compound & space group & case & functional & remark & E$_{B}$(Al 2p) − E$_{B}$(Al 2p, perfect crystal) [eV] & initial-state contribution to the Al 2p core-level shift relative to the perfect crystal [eV] & final-state contribution to the Al 2p core-level shift relative to the perfect crystal [eV] \\
\hline
rhombohedral LaAlO3 & R-3c & Mg on Al's site next to a vacancy of O, charge +1, atom: Al with 5 O at 1.77 to 1.87 Å, 2.1 Å from the defect & r2SCAN ΔSCF & such values missed their lab check, which had only other elements & 0.24 & 0.27 & -0.03 \\